r2SCAN shifted to the HSE06 gap run on Ba2TiGe2O8 (space group P4bm) finished: n(0) = 1.80, optical permittivity ε_opt = 3.22, index of refraction at 589 nm = 1.82, optical birefringence (λ → ∞) = 0.071, birefringence value (Δn) at λ = 589 nm = 0.074, Abbe number (νd) = 43